{"compound": "hydrogen interstitial in low-density a-InGaZnO4 with a density of 4.75 g cm⁻³", "system": "average over sites", "method": "HISS", "remark": "a learned potential made the glass; not checked against measurements; some of its traps are shallow in r2SCAN, and may ionise in a larger cell", "transition level below conduction band (+1/-1) [eV]": -0.08, "transition level below conduction band (+1/-1, after any downhill hop at each charge) [eV]": -0.07}